DFT results

According to r2SCAN+rVV10//rev-vdW-DF2, CH2N on the (111) surface of platinum (remark: the same calculation in rev-vdW-DF2 missed its lab check) has a formation energy (against CH4(g), NH3(g) and H2(g)) of 1.39 eV.
At the rev-vdW-DF2 level, Cp adsorbed on Ir(211) (remark: this method missed its lab check) shows a formation energy (against CH4(g) and H2(g)) of 3.14 eV.